Q: What does r2SCAN+rVV10 give for a free-standing (010) film of 6 cation layers cut from monoclinic (P21/c) Hf0.5Zr0.5O2 (Hf and Zr in alternate planes, with 2 × (O replaced by NH) on each face per 27 Å² cell) (remark: not checked against measurements)?
A: The polar displacement of the cations relative to the anions in the film's middle (in-plane magnitude) is 0.040 Å and the polar displacement of the cations relative to the anions in the film's middle (out-of-plane magnitude) is 0.004 Å.